- Ru(CO)* on RuAl(100) (Al-terminated) with 16.7 O per nm² pre-adsorbed, 1.07 nm² of surface per periodic cell: rev-vdW-DF2 (remark: the surface itself rearranges; the layer rearranges into a lower form than its reference; the layer has a lower arrangement that the search missed) minimum adsorbate–surface Ru–Al distance 2.48 Å, shortest Ru_ads–Ru_surf distance 3.01 Å, Ru–C bond distance in the adsorbate 1.85 Å, C–O bond distance in the adsorbate 1.16 Å